Relaxed structures from a DFT study of a free-standing (101) film of 6 cation layers cut from tetragonal (P42/nmc) Hf0.5Zr0.5O2; indexed on a 3.6 × 3.6 × 5.2 Å cell, Hf and Zr in alternate planes, 1×2 cell, bare

They can include metastable forms, forms that only their symmetry keeps from distorting, and reference structures, such as a clean host or a free molecule. Many lattices were held, and may come from another functional. Learned potentials proposed many of the starting structures, and made any amorphous part.

A film (24 Hf, 96 O and 24 Zr atoms), relaxed in r2SCAN+rVV10:
144
Lattice="7.1594 0 0 7.1594 12.5941 0 0 0 31.1" pbc="T T F"
O 7.487 6.382 6.981
O 10.286 12.396 7.05
O 7.18 0.279 7.23
O 10.742 6.609 7.343
O 5.656 3.71 7.385
O 9.124 3.987 7.355
O 8.654 9.844 7.446
O 12.389 9.875 7.621
Zr 8.732 7.586 7.905
Zr 1.978 1.17 8.041
Hf 3.817 4.507 7.969
O 3.734 2.218 8.066
Hf 7.393 4.67 8.118
Hf 10.444 10.76 8.128
Hf 6.994 11.003 8.109
Zr 5.688 1.591 8.163
Zr 5.026 7.788 8.331
O 7.485 2.409 8.709
O 5.473 5.823 8.886
O 10.412 8.661 8.946
O 12.536 12.244 8.931
O 7.048 8.169 8.967
O 8.823 11.959 9.052
O 8.84 5.963 9.171
O 3.756 4.233 9.954
O 6.935 10.508 10.081
O 5.477 1.97 10.242
O 10.782 10.854 10.198
O 2.138 1.64 10.269
O 7.115 4.432 10.275
O 5.054 7.831 10.501
Hf 7.442 2.461 10.909
Zr 5.238 5.566 10.925
O 8.846 7.895 10.996
Hf 6.929 8.688 11.036
Zr 12.675 11.877 10.993
Hf 10.559 8.987 11.121
Zr 9.186 12.12 11.147
O 7.274 0.313 11.185
Hf 3.753 2.583 11.226
Zr 8.711 5.753 11.179
O 3.857 0.404 11.684
O 9.047 3.716 11.822
O 6.854 6.557 11.825
O 3.493 6.094 11.903
O 12.466 9.998 11.937
O 9.041 10.261 11.975
O 5.232 3.846 12.109
O 7.291 2.26 12.972
O 10.647 8.475 13.137
O 7.206 8.774 13.151
O 3.51 2.391 13.296
O 12.819 12.231 13.303
O 9.031 12.588 13.264
O 8.658 5.774 13.491
Zr 8.791 3.549 13.913
O 5.282 5.853 13.898
Hf 3.817 0.403 13.957
Hf 10.51 6.634 14.007
Zr 9.087 9.804 14.024
Hf 7.01 6.927 14.092
Zr 12.737 10.055 14.063
Hf 7.299 0.565 14.192
Zr 5.155 3.706 14.166
O 10.831 10.873 14.169
O 7.416 10.929 14.637
O 5.434 1.697 14.842
O 3.302 4.506 14.812
O 7.069 4.089 14.9
O 8.89 7.937 14.923
O 5.533 8.227 14.974
O 1.621 1.846 15.102
O 3.679 0.22 15.984
O 7.075 6.438 16.113
O 10.806 6.74 16.115
O 12.599 10.556 16.236
O 7.08 0.338 16.264
O 9.239 10.188 16.273
O 5.092 3.744 16.479
Zr 5.222 1.51 16.924
O 8.878 3.824 16.903
Hf 7.38 10.951 16.922
Hf 6.94 4.601 17.011
Zr 5.527 7.772 16.996
Zr 1.562 1.658 17.131
Hf 3.452 4.894 17.056
Zr 9.163 8.022 17.067
O 7.265 8.843 17.172
Hf 10.883 11.118 17.194
O 11.004 8.897 17.626
O 6.887 2.46 17.772
O 9.001 12.237 17.813
O 3.479 2.064 17.862
O 5.331 5.906 17.886
O 9.116 6.184 17.945
O 12.329 12.403 18.117
O 7.227 10.817 18.982
O 3.583 4.408 19.115
O 7.212 4.664 19.112
O 9.01 8.564 19.224
O 5.679 8.136 19.263
O 10.628 10.912 19.279
O 1.494 1.671 19.428
O 5.28 1.801 19.88
Hf 3.34 2.545 19.926
Hf 10.977 8.909 19.904
Zr 8.769 12.078 19.884
Zr 9.129 5.693 19.96
Zr 5.566 5.956 20.038
Hf 7.031 2.814 20.105
O 10.844 6.801 20.076
Hf 7.275 9.103 20.191
Zr 12.263 12.181 20.179
O 7.451 6.839 20.598
O 3.258 0.461 20.798
O 8.919 3.812 20.835
O 12.556 10.195 20.835
O 7.036 0.103 20.88
O 5.679 4.158 21.046
O 8.711 10.431 21.146
O 10.769 8.699 21.912
O 3.701 2.716 21.995
O 9.268 6.007 22.123
O 5.451 6.498 22.128
O 7.255 2.425 22.178
O 7.048 8.813 22.225
O 12.185 12.266 22.402
Hf 7.488 6.858 22.729
Hf 6.862 0.479 22.9
Hf 3.435 0.932 22.986
Zr 5.518 3.704 23.018
Zr 9.188 3.865 22.971
Zr 12.287 9.967 23.021
O 8.829 12.523 22.995
Hf 10.903 7.062 23.149
Zr 8.726 10.117 23.144
O 7.283 4.846 23.496
O 3.858 4.862 23.645
O 6.895 10.997 23.692
O 5.368 1.789 23.815
O 8.933 7.977 23.766
O 10.548 10.656 23.778
O 2.346 2.305 24.074
O 4.98 8.262 24.119
